Computed values

crystal; symmetry; system; theory; remark; result
monoclinic Ta4Te5Se; Pm, #6; -; PBEsol; -; "mean distance from Se to its 3 nearest neighbours 2.560 Å; mean distance from Te to its 3 nearest neighbours 2.798 Å"
tetragonal SnIn4Zn3Ba2; P-4m2, #115; neutral point defect V_In (site 1 of 3), 30-atom host supercell, chemical potentials taken from the elemental phases; HSE06; doubtful: it includes the strain energy of another functional's geometry; defect formation energy 1.3 eV
triclinic W2CuCaO8; P-1, #2; neutral point defect V_O (site 3 of 4), 36-atom host supercell, chemical potentials taken from the elemental phases; PBEsol; -; defect formation energy 3.0 eV
hexagonal RhMnAs; P6_3mc, #186; -; PBEsol; without LO-TO splitting; top optical phonon 260 cm-1
BeZnSe2; Pmc21; -; r2SCAN; -; bulk modulus 73 GPa
tetragonal Zn2Pt2Ba; I4/mmm, #139; point defect La_Ba, site fraction 1/5; PET-OMat-S (machine-learned potential); -; substitution energy -0.8 eV
VOF2; Pnn2; N substituting for O, 1 in 8; optPBE-vdW; -; "net spin moment of the cell 7 μB; largest spin moment on one atom 1.011 μB"
tetragonal CuPt4Co3; P4/mmm, #123; (110) surface, 7.6 Å thin film; HISS; doubtful: the cells may be in different spin or electronic states, so their differences needn't come from the stated change; work function 4.9 eV
BaCaAs2; P-6m2; -; r2SCAN; -; "lattice constant a 4.776 Å; lattice constant c 6.404 Å"
tetragonal BiIn2Sb; P-4m2, #115; -; PBEsol; -; volume 36 Å³/atom
trigonal NbTi5C3N3; P3m1, #156; -; HSE06; -; density of states within about 0.4 eV of the Fermi level 0.278 states/eV per atom
cubic AlZnPdTi; F-43m, #216; (110) surface, 4.4 Å thin film; optB86b-vdW; -; density of states within about 0.2 eV of the Fermi level 1.128 states/eV per atom
monoclinic V3WSe8; Cm, #8; two-dimensional (2D) nanosheet, 2 layers thick; LDA; -; "density of states within about 0.2 eV of the Fermi level 0.690 states/eV per atom; largest spin moment on one atom 0.465 μB"
triclinic Zn2AgCu3Si2S8; P1, #1; -; HSE06; -; energy of mixing from Cu2ZnSiS4 and Ag2ZnSiS4 in the Pmn21 structure 8.539 meV/atom
tetragonal InPd2SrSi; P4/nmm, #129; (100) surface, 6.5 Å thin film; HISS; doubtful: it includes the strain energy of another functional's geometry; surface energy 0.9 J/m2
trigonal Al3Cu3Ir2; P3m1, #156; (11-20) surface, 10.4 Å thin film; r2SCAN; -; density of states within about 0.2 eV of the Fermi level 0.401 states/eV per atom